Zr5Zn (P-62m), +0.75% shear strain between [1-100] and [11-20] / MACE-MPA-0 (machine-learned potential) / min. optical phonon freq. at Γ (imag. as negative): 69.02 1/cm
trigonal Y₂O₂Se (P-3m1, no. 164), uniaxial [11-20] strain of -3% / HSE06 / calculated Eg: 3.02 eV
trigonal BaZnO₂ (P3₁21, no. 152) / vdW-DF-cx / formation energy per atom: -2.38 eV per atom
trigonal RbIrS₂ (P-3m1, no. 164) / MS1 / conduction-band effective mass: 0.46 m_e